Calculated properties

PbSnTe2 (P4/mmm), +1.6% uniaxial strain along [001]; r2SCAN; energy relative to the unstrained cell: 2.866 meV/atom; uniaxial stress, positive in tension: 1.699 GPa
2H-silicon carbide (No. 186), uniaxial [0001] strain of -0.5%; Vashishta (force field); energy relative to the unstrained cell: 0.236 meV/atom; uniaxial stress, positive in tension: -1.474 GPa